Simulation summary

- fcc Zr, (001) slab, 6.7 Å thick film: MS2 density of states within about 0.2 eV of the Fermi level 1.926 states/eV per atom
- trigonal WSSe (space group P-3m1, no. 164): PBE+D3(BJ) mean electron mass 0.50 electron masses
- trigonal tantalum niobium molybdenum phosphide (TaNbMoP3) (space group P3m1, no. 156), neutral C in an interstitial position (C(i)), (0001)-oriented, in-plane biaxial strain of +1%, supercell size 24 atoms: PBEsol largest shift of a host atom 0.122 Å
- AuCu2AsSeS3 (space group Cm): LDA (remark: doubtful: it includes the strain energy of another functional's geometry) energy of formation -0.11 eV per atom